| Compound | Space group | System | Theory | Remark | Result |
|---|---|---|---|---|---|
| Cu2NiCo | P-6m2 | - | LDA | - | net magnetic moment 0.4 μB per atom |
| Rh2CuAl8 | C2/m | Si substituting for Al (13-fold site), 1 in 24 | HSE06 | doubtful: it includes the strain energy of another functional's geometry | substitution energy 0.3 eV |
| In3P2As | Pm | neutral In interstitial (In_i), pure-element reservoirs, 24-atom supercell | r²SCAN | doubtful | formation energy 3.7 eV |
| Rh8Sr3B6 | Fmmm | C atom occupying a B lattice site (C_B) (5-fold site), 1 out of 12 | HSE06 | - | density of states within about 0.4 eV of the Fermi level 0.187 states/eV per atom |
| InAu4Sc2Mg | R-3m | - | PET-OMAD-S (machine-learned potential) | without LO-TO splitting | highest zone-center phonon frequency 259 cm⁻¹ |
| RuNiCu | P3m1 | neutral Ni-on-Cu antisite, 27-atom cell | HISS | - | density of states within about 0.4 eV of the Fermi level 0.678 states/eV per atom |
| Mo4W3Ta(0 1 0) slab | Immm | t_film = 11.2 Å | HISS | - | work function 4.8 eV |
| Ni6AuPd5Co2 | C2 | - | PET-OMat-S (machine-learned potential) | - | shear modulus (Hill average) 63.51 GPa; Young's modulus (Hill average) 169.8 GPa; highest zone-centre vibration of the computed cell 257.5 cm⁻¹; energy of mixing from CoPd3Ni3 and CoAu3Ni3 in the Imm2 structure -8.038 meV/atom; Poisson's ratio (Hill average) 0.337; longitudinal speed of sound in a polycrystal 4.867 km/s |
| Al2AgMn(1 1 0) slab | P4/mmm | t_film = 9.8 Å | r²SCAN | - | work function 4.6 eV |
| Zn2RuZr3(10-10) slab | P-3m1 | t_film = 15.9 Å | HSE06 | doubtful | work function 3.9 eV |
| Sc2PtPd | Fm-3m | (110) surface, 6.9 Å film | r2SCAN+SOC | - | density of states within about 0.2 eV of the Fermi level 0.710 states/eV per atom |
| D022 InPd3 | - | Au atom occupying a Pd lattice site (Au_Pd) (site 1 of 2), 1 out of 24 | PBEsol | - | density of states within about 0.4 eV of the Fermi level 0.511 states/eV per atom |
| CuSr2AsO | P21/m | - | r²SCAN | - | hole mass (harmonic mean over directions) 0.320 m_e; shear modulus (Hill average) 39.55 GPa; Young's modulus (Hill average) 98.20 GPa; Poisson's ratio (Hill average) 0.242; longitudinal speed of sound in a polycrystal 4.741 km/s; transverse speed of sound in a polycrystal 2.767 km/s |
| Bi4Au3Gd3 | I-43d | Sn atom occupying a Bi lattice site (Sn_Bi), 1 out of 16 | r²SCAN | doubtful | net spin moment of the cell 85 μB |
| Ag3LiSr4Te4F4 | I-42m | - | PET-MAD-S 1.6 (machine-learned potential) | - | formation energy -2.3 eV per atom |
| Sr6SeTe5 | C2/m | - | PBEsol | doubtful | mean electron effective mass 0.34 electron masses |
| Fe2NiAl3 | P4/mmm | Pb substituting for Al (next to 6 Al and 8 Fe), 1 in 12 | HSE06 | - | density of states within about 0.4 eV of the Fermi level 0.219 states/eV per atom; spin polarisation near the Fermi level -12.72 %; largest spin moment on one atom 0.499 μB |
| Zr5Hf3N8 | R-3m | Bi atom occupying a Zr lattice site (Bi_Zr) (site 3 of 3), 1 out of 10 | PBEsol | - | density of states within about 0.4 eV of the Fermi level 0.315 states/eV per atom |
| Ce2S3 | - | (001) film, ca. 8 Å thick | PBEsol | - | computed band gap 0.0 eV |
| Al2NiPtCo2 | P4mm | - | vdW-DF2 | - | net magnetic moment 0.2 μB per atom |
| ZrHf2O | C2 | - | PBEsol | - | volume 17 Å³ per atom |
| Ru3Mo2Si3Ge2 | P2/m | neutral Mo vacancy (V_Mo), supercell size: 30 atoms | r2SCAN+SOC | - | density of states within about 0.4 eV of the Fermi level 0.441 states/eV per atom |
| VMoS2Se2 | Pm | neutral S-on-Mo antisite (S_Mo) (next to 4 S and 2 Se), pure-element reservoirs, 24-atom supercell | HSE06+D3(BJ) | doubtful: it includes the strain energy of another functional's geometry | formation energy 5.9 eV |
| Al4CuCo2Ru(1 0 0) slab | I4/mmm | t_film = 5.9 Å | HSE03 | doubtful: it includes the strain energy of another functional's geometry | surface energy 1.7 J/m² |